{"formula": "monoclinic HfO2", "case": "H-on-O substitution (HO), 4e site, 3 Hf + 1 O neighbors, mean distance 2.19 Å", "xc": "r2SCAN with HSE06 band edges", "remark": "this method missed its lab check", "highest stable charge state [e]": 1, "lowest stable net charge [e]": -1}